DFT results

Within PBEsol, ordered Cd0.25Zn0.75Se0.75Te0.25 (space group Pmm2, orthorhombic) (+2.4% uniaxial strain along [010], other dimensions held) is found to have a total energy per atom referenced to zero strain of 4.128 meV per atom and a uniaxial stress σ (positive in tension) of 2.159 GPa. Within PET-MAD-S 1.6 (machine-learned potential), CdSe (space group Fm-3m) (+2% biaxial strain in the (001) plane) is found to have a total energy per atom referenced to zero strain of 6.316 meV per atom and a mean in-plane stress (negative in compression) of 2.106 GPa.